crystal & space group & system & theory & remark & result \\
\hline
In$_{2}$Ga$_{2}$AlSb$_{5}$ & I$\bar{4}$m2 & - & PBEsol & - & Hill-averaged shear modulus G$_{H}$ 25.45 GPa; polycrystalline Young's modulus (Hill) 64.83 GPa; elastic stiffness constant C$_{11}$ 86.02 GPa; elastic stiffness constant C$_{12}$ 21.16 GPa; elastic stiffness constant C$_{13}$ 35.99 GPa; elastic stiffness constant C$_{33}$ 71.14 GPa \\
Ag$_{4}$TiTe$_{3}$S & Cm & - & PBEsol & - & Hill-averaged shear modulus G$_{H}$ 15.59 GPa; polycrystalline Young's modulus (Hill) 42.32 GPa; highest Γ-point phonon frequency of the simulation cell 366.3 cm^-1; mixing enthalpy with respect to I$\bar{4}$2m Ag$_{4}$TiTe$_{4}$ and I$\bar{4}$2m Ag$_{4}$TiS$_{4}$ 5.701 meV atom⁻¹; isotropic Poisson ratio (VRH) 0.357; aggregate compressional wave velocity V$_{P}$ 3.330 km s⁻¹ \\
Cd2Zn3S3Te2 & R3m & - & PET-OMAD-S (machine-learned potential) & - & Hill-averaged shear modulus G$_{H}$ 20.55 GPa; polycrystalline Young's modulus (Hill) 54.83 GPa; elastic stiffness constant C$_{11}$ 79.71 GPa; elastic stiffness constant C$_{12}$ 41.85 GPa; elastic stiffness constant C$_{13}$ 36.56 GPa; elastic stiffness constant C$_{33}$ 108.4 GPa \\
Mg$_{2}$InN & R$\bar{3}$m & - & SevenNet-l3i5 (machine-learned potential) & - & Hill-averaged shear modulus G$_{H}$ 25.46 GPa; polycrystalline Young's modulus (Hill) 66.86 GPa; elastic stiffness constant C$_{11}$ 153.1 GPa; elastic stiffness constant C$_{12}$ 56.73 GPa; elastic stiffness constant C$_{13}$ 20.66 GPa; elastic stiffness constant C$_{33}$ 77.54 GPa \\
Ca2SbBr & P4/mmm & - & PBEsol & - & Hill-averaged shear modulus G$_{H}$ 22.09 GPa; polycrystalline Young's modulus (Hill) 55.01 GPa; elastic stiffness constant C$_{11}$ 56.94 GPa; elastic stiffness constant C$_{12}$ 31.12 GPa; elastic stiffness constant C$_{13}$ 9.27 GPa; elastic stiffness constant C$_{33}$ 114.9 GPa \\
K2VMnF6 & Fm-3m & - & SevenNet-0 (machine-learned potential) & - & Hill-averaged shear modulus G$_{H}$ 24.80 GPa; polycrystalline Young's modulus (Hill) 64.81 GPa; elastic stiffness constant C$_{11}$ 98.72 GPa; elastic stiffness constant C$_{12}$ 34.45 GPa; elastic stiffness constant C$_{44}$ 20.84 GPa; isotropic Poisson ratio (VRH) 0.307 \\
Ba$_{3}$Au$_{2}$Cd$_{2}$As$_{4}$ & P$\bar{3}$m1 & - & PBEsol & - & Hill-averaged shear modulus G$_{H}$ 31.46 GPa; polycrystalline Young's modulus (Hill) 79.54 GPa; elastic stiffness constant C$_{11}$ 114.8 GPa; elastic stiffness constant C$_{12}$ 41.80 GPa; elastic stiffness constant C$_{13}$ 30.78 GPa; elastic stiffness constant C$_{33}$ 80.40 GPa \\
BeSnGe$_{2}$P$_{4}$ & I$\bar{4}$ & - & MACE-MPA-0 (machine-learned potential) & - & Hill-averaged shear modulus G$_{H}$ 9.23 GPa; polycrystalline Young's modulus (Hill) 26.16 GPa; elastic stiffness constant C$_{11}$ 68.44 GPa; elastic stiffness constant C$_{12}$ 36.97 GPa; elastic stiffness constant C$_{13}$ 47.40 GPa; elastic stiffness constant C$_{33}$ 72.77 GPa \\
MgY$_{3}$C & Pm$\bar{3}$m & - & MACE-MPA-0 (machine-learned potential) & - & Hill-averaged shear modulus G$_{H}$ 38.72 GPa; polycrystalline Young's modulus (Hill) 96.83 GPa; elastic stiffness constant C$_{11}$ 108.6 GPa; elastic stiffness constant C$_{12}$ 42.62 GPa; elastic stiffness constant C$_{44}$ 43.08 GPa; isotropic Poisson ratio (VRH) 0.250 \\
TaAu$_{5}$ & C2/m & - & MACE-MPA-0 (machine-learned potential) & doubtful: it relaxed to a cell whose proportions differ from the given one's by over 8% & Hill-averaged shear modulus G$_{H}$ 26.91 GPa; polycrystalline Young's modulus (Hill) 76.16 GPa; isotropic Poisson ratio (VRH) 0.415; aggregate compressional wave velocity V$_{P}$ 3.203 km s⁻¹; polycrystalline transverse sound velocity 1.220 km s⁻¹; elastic Debye temperature θ$_{D}$ 157.7 K \\
Sr$_{4}$Sb$_{3}$AsH$_{4}$ & Cm & - & PBEsol & - & Hill-averaged shear modulus G$_{H}$ 16.70 GPa; polycrystalline Young's modulus (Hill) 42.38 GPa; highest Γ-point phonon frequency of the simulation cell 1840 cm^-1; mixing enthalpy with respect to P21/m SrAsH and P21/m SrSbH 10.02 meV atom⁻¹; isotropic Poisson ratio (VRH) 0.269; aggregate compressional wave velocity V$_{P}$ 3.399 km s⁻¹ \\
Hg$_{2}$SSe & I$\bar{4}$2d & - & PET-OMAD-S (machine-learned potential) & - & Hill-averaged shear modulus G$_{H}$ 14.05 GPa; polycrystalline Young's modulus (Hill) 38.77 GPa; elastic stiffness constant C$_{11}$ 63.21 GPa; elastic stiffness constant C$_{12}$ 48.93 GPa; elastic stiffness constant C$_{13}$ 49.07 GPa; elastic stiffness constant C$_{33}$ 63.49 GPa \\
Sn4S3O3 & Cm & - & rVV10 & - & Hill-averaged shear modulus G$_{H}$ 12.62 GPa; polycrystalline Young's modulus (Hill) 33.20 GPa; highest Γ-point phonon frequency of the simulation cell 510.9 cm^-1; isotropic Poisson ratio (VRH) 0.315 \\
PdSe$_{2}$ (palladium diselenide) & Pa$\bar{3}$ & at 16 gigapascals & PBEsol & - & Hill-averaged shear modulus G$_{H}$ 30.64 GPa; polycrystalline Young's modulus (Hill) 86.92 GPa; isotropic Poisson ratio (VRH) 0.419; aggregate compressional wave velocity V$_{P}$ 5.069 km s⁻¹; polycrystalline transverse sound velocity 1.897 km s⁻¹; elastic Debye temperature θ$_{D}$ 248.4 K \\
RbNiSe2 & I-4m2 & - & PET-OMat-S (machine-learned potential) & - & Hill-averaged shear modulus G$_{H}$ 17.67 GPa; polycrystalline Young's modulus (Hill) 45.14 GPa; elastic stiffness constant C$_{11}$ 70.67 GPa; elastic stiffness constant C$_{12}$ 18.37 GPa; elastic stiffness constant C$_{13}$ 24.96 GPa; elastic stiffness constant C$_{33}$ 37.42 GPa \\
MoFe$_{2}$AlN & P4/mmm & - & SevenNet-l3i5 (machine-learned potential) & - & Hill-averaged shear modulus G$_{H}$ 79.12 GPa; polycrystalline Young's modulus (Hill) 215.9 GPa; elastic stiffness constant C$_{11}$ 377.9 GPa; elastic stiffness constant C$_{12}$ 293.3 GPa; elastic stiffness constant C$_{13}$ 172.0 GPa; elastic stiffness constant C$_{33}$ 380.0 GPa \\
CaLaCu$_{2}$As$_{2}$ & P$\bar{3}$m1 & - & PET-OMat-S (machine-learned potential) & - & Hill-averaged shear modulus G$_{H}$ 45.32 GPa; polycrystalline Young's modulus (Hill) 112.3 GPa; elastic stiffness constant C$_{11}$ 154.9 GPa; elastic stiffness constant C$_{12}$ 45.68 GPa; elastic stiffness constant C$_{13}$ 40.94 GPa; elastic stiffness constant C$_{33}$ 97.18 GPa \\
Li$_{2}$ReBr$_{4}$Cl$_{2}$ & P$\bar{1}$ & - & rVV10 & not the ground state & Hill-averaged shear modulus G$_{H}$ 9.97 GPa; polycrystalline Young's modulus (Hill) 25.44 GPa; highest Γ-point phonon frequency of the simulation cell 294.6 cm^-1; largest local spin magnetic moment μ$_{spin}$ 2.013 μ_B; mixing enthalpy with respect to R$\bar{3}$ Li$_{2}$ReCl$_{6}$ and R$\bar{3}$ Li$_{2}$ReBr$_{6}$ 3.643 meV atom⁻¹; isotropic Poisson ratio (VRH) 0.275 \\
YAu5 & P-62m & - & PET-OMat-S (machine-learned potential) & - & Hill-averaged shear modulus G$_{H}$ 14.48 GPa; polycrystalline Young's modulus (Hill) 41.54 GPa; elastic stiffness constant C$_{11}$ 146.1 GPa; elastic stiffness constant C$_{12}$ 106.4 GPa; elastic stiffness constant C$_{13}$ 82.20 GPa; elastic stiffness constant C$_{33}$ 127.9 GPa \\
MgCdAg$_{2}$Sc$_{2}$Te$_{6}$ & P1 & - & r2SCAN & - & Hill-averaged shear modulus G$_{H}$ 8.85 GPa; polycrystalline Young's modulus (Hill) 24.73 GPa; highest Γ-point phonon frequency of the simulation cell 253.7 cm^-1; mixing enthalpy with respect to Cm MgAgScTe$_{3}$ and Cm CdAgScTe$_{3}$ 0.195 meV atom⁻¹; isotropic Poisson ratio (VRH) 0.397; aggregate compressional wave velocity V$_{P}$ 3.258 km s⁻¹ \\
GaAl$_{2}$B$_{2}$As$_{5}$ & R3m & - & PET-OMat-S (machine-learned potential) & - & Hill-averaged shear modulus G$_{H}$ 47.72 GPa; polycrystalline Young's modulus (Hill) 119.2 GPa; elastic stiffness constant C$_{11}$ 139.3 GPa; elastic stiffness constant C$_{12}$ 43.12 GPa; elastic stiffness constant C$_{13}$ 42.17 GPa; elastic stiffness constant C$_{33}$ 182.9 GPa \\
W$_{2}$CoRu$_{5}$ & I4/mmm & - & PET-OMat-S (machine-learned potential) & - & Hill-averaged shear modulus G$_{H}$ 150.9 GPa; polycrystalline Young's modulus (Hill) 385.7 GPa; elastic stiffness constant C$_{11}$ 524.0 GPa; elastic stiffness constant C$_{12}$ 107.7 GPa; elastic stiffness constant C$_{13}$ 232.5 GPa; elastic stiffness constant C$_{33}$ 412.2 GPa \\
CsTlK$_{2}$I$_{4}$ & P2/m & - & SevenNet-l3i5 (machine-learned potential) & - & Hill-averaged shear modulus G$_{H}$ 3.10 GPa; polycrystalline Young's modulus (Hill) 8.40 GPa; isotropic Poisson ratio (VRH) 0.357; aggregate compressional wave velocity V$_{P}$ 1.892 km s⁻¹; polycrystalline transverse sound velocity 0.893 km s⁻¹; elastic Debye temperature θ$_{D}$ 81.56 K \\
Hg$_{3}$Sb$_{2}$Br$_{2}$ & P$\bar{1}$ & - & rVV10 & - & Hill-averaged shear modulus G$_{H}$ 7.23 GPa; polycrystalline Young's modulus (Hill) 18.99 GPa; isotropic Poisson ratio (VRH) 0.313 \\